Simulation summary

With DFT-r2SCAN, we obtain for Hf2MoB2 (space group Immm, No. 71) a mean Bader basin volume V_Bader of Hf of 13.1 Å³, a mean Bader basin volume V_Bader of Mo of 17.2 Å³ and a mean Bader basin volume V_Bader of B of 11.7 Å³.